r2SCAN+D4 run on HfSiTe (hafnium silicon telluride) (P4/ncc) finished: formation energy = -0.79 eV/atom
r²SCAN run on Hf₄Sn₂N₃ (P-6m2) finished: calculated band gap = 0.00 eV
LDA run on Sc₃Hf₂TiC₄ (P-3m1) finished: net magnetic moment = 0.00 μB/atom
r²SCAN run on BaPtSb (I4₁md), (110)-oriented surface finished: work function = 3.43 eV